Calculated properties

| Crystal | System | Theory | Remark | Result |
|---|---|---|---|---|
| CH₂CNC* dissociation into CH₂C* and CN* on Ru(0001) | - | harmonic transition-state theory on r2SCAN+rVV10//rev-vdW-DF2 | the same calculation in rev-vdW-DF2 missed its lab check on barriers | log10(k_f/s⁻¹) at 200 °C 8.9; log10(k_f/s⁻¹) at 300 °C 9.7; log10(k_f/s⁻¹) at 400 °C 10.3; log10 of the site-normalized backward rate constant in s⁻¹ at unit coverages, 300 °C 0.8 |
| CH₃I(ads) → CH₃(ads) + I(ads) on the Mo(111) surface | - | harmonic transition-state theory on RPBE//rev-vdW-DF2 | - | log10(k_f/s⁻¹) at 200 °C 10.2; log10(k_f/s⁻¹) at 300 °C 10.6; log10(k_f/s⁻¹) at 400 °C 10.8; log10 of the site-normalized backward rate constant in s⁻¹ at unit coverages, 300 °C -6.4; log₁₀ of the surface reaction probability per collision from the gas phase at 300 °C -0.9 |
| reaction CH2CH* → CH2* + CH* on Si/Ti-terminated C54-TiSi2(131) (axes a < b < c) | - | harmonic transition-state theory on RPBE//rev-vdW-DF2 | - | log10(k_f/s⁻¹) at 200 °C 0.0; log10(k_f/s⁻¹) at 300 °C 2.3; log10(k_f/s⁻¹) at 400 °C 3.9; log10 of the site-normalized backward rate constant in s⁻¹ at unit coverages, 300 °C 1.9 |
| the reaction Al(CH3)3I* → Al(CH3)2I* + CH3* on Cu(111) | - | harmonic transition-state theory on r2SCAN+rVV10//rev-vdW-DF2 | the same calculation in rev-vdW-DF2 missed its lab check on barriers; an adsorbate has partly split | log10(k_f/s⁻¹) at 200 °C 3.7; log10(k_f/s⁻¹) at 300 °C 5.1; log10(k_f/s⁻¹) at 400 °C 6.1 |
| dissociation of adsorbed cyclo[CCCH₂CH₂CCHCH₂CH] into cyclo[CCCH₂CH₂CCCH₂CH]* and H* on Ir(111) | - | harmonic transition-state theory on RPBE//rev-vdW-DF2 | - | log10(k_f/s⁻¹) at 200 °C 6.3; log10(k_f/s⁻¹) at 300 °C 7.5; log10(k_f/s⁻¹) at 400 °C 8.4; log10 of the site-normalized backward rate constant in s⁻¹ at unit coverages, 300 °C 6.1 |
| the reaction RhF* → Rh* + F* on Rh(111) precovered with 15.9 Si per nm² | 1.01 nm² cell | harmonic transition-state theory on optB88-vdW//rev-vdW-DF2 | the same calculation in rev-vdW-DF2 missed its lab check on clean surfaces' barriers | log10(k_f/s⁻¹) at 200 °C 10.4; log10(k_f/s⁻¹) at 300 °C 10.7; log10(k_f/s⁻¹) at 400 °C 10.9; log10 of the site-normalized backward rate constant in s⁻¹ at unit coverages, 300 °C 5.5 |
| CH₃OH(ads) → CH₂OH(ads) + H(ads) on the Co(0001) surface | - | harmonic transition-state theory on r2SCAN+rVV10//rev-vdW-DF2 | the same calculation in rev-vdW-DF2 missed its lab check on barriers | log10(k_f/s⁻¹) at 200 °C 3.6; log10(k_f/s⁻¹) at 300 °C 5.0; log10(k_f/s⁻¹) at 400 °C 6.1; log10 of the site-normalized backward rate constant in s⁻¹ at unit coverages, 300 °C 4.4; log₁₀ of the surface reaction probability per collision from the gas phase at 300 °C -5.1 |
| surface reaction Al(CH₃)₃F(ads) + RhF₅(ads) → Al(CH₃)₂F(ads) + Rh(CH₃)F₅(ads) on Al/Rh-terminated RhAl(110) | - | harmonic transition-state theory on rev-vdW-DF2 | this method missed its lab check on barriers; only an estimate, as no saddle converged; further bonds break past the saddle | log10 of the forward rate constant in site⁻¹ s⁻¹ at 200 °C and unit coverages -3.8; log10 of the forward rate constant in site⁻¹ s⁻¹ at 300 °C and unit coverages -0.9; log10 of the forward rate constant in site⁻¹ s⁻¹ at 400 °C and unit coverages 1.2; log10 of the site-normalized backward rate constant in s⁻¹ at unit coverages, 300 °C 4.5 |